DFT results

[mBEEF] LaSc2Al3(110) [P4/mmm], slab thickness = 9.8 Å (remark: doubtful: it includes the strain energy of another functional's geometry): surface energy per unit area = 1.01 J/m^2
[HSEsol] 12H-cadmium iodide [P-3m1], two-dimensional (2D) nanosheet, thickness 1 layer: calculated VBM–CBM gap = 3.37 eV; vs measured: bulk CdI2 (phase not stated): band gap 3.5 eV
[DFT-r2SCAN] FeMnNi3 [Imm2] (remark: doubtful: it relaxed to a cell whose proportions differ from the given one's by over 8%): density of states N(E) averaged over approximately E_F ± 0.4 eV = 0.593 states/eV per atom, degree of spin polarisation around E_F = -49.23 %, largest local spin magnetic moment μ_spin = 3.669 Bohr magnetons
[MS-B86bl] CaGa4O7 [C2/c], P substituting for O (site 1 of 4), 1 in 14 (remark: doubtful: the k-mesh, or the interpolation on it, may be too coarse): total spin magnetic moment of the cell = 0.500 Bohr magnetons, largest local spin magnetic moment μ_spin = 0.159 Bohr magnetons
[DFT-PBEsol] Ba2AuP, (110)-oriented film, roughly 8 angstroms thick, using the ordered phase's crystallographic axes, outermost phosphorus atoms replaced by bismuth (remark: doubtful): work function Φ = 3.12 eV
[DFT-PBEsol] MgAgCl3 [P2_1/m]: calculated smallest direct gap = 2.694 eV
[AM05] Mg2CdZn2Te5(100) [I-4m2], slab thickness = 8.9 Å (remark: doubtful: it includes the strain energy of another functional's geometry): surface energy per unit area = 0.30 J/m^2
[r²SCAN+rVV10] ScAg2GaS4 [I-4], Hg substituting for Ga, 1 in 5: substitutional energy = 2.79 eV
[DFT-r2SCAN] MoIr2Co [I4/mmm], (100) surface, 7.6 Å film: net spin moment = 0.49 Bohr magnetons per atom
[DFT-PBEsol] Pt5Cu2Ga [Pbam]: lowest ω_opt(Γ) (< 0 if imaginary) = 42.71 cm-1
[DFT-r2SCAN] ordered ZnSe0.2Te0.8(010) [Cm], slab thickness = 8.5 Å: surface energy per unit area = 0.32 J/m^2
[vdW-DF-C09] ScPt5Zn4(110) [P4/mmm], slab thickness = 8.2 Å (remark: doubtful: it includes the strain energy of another functional's geometry): surface energy per unit area = 2.12 J/m^2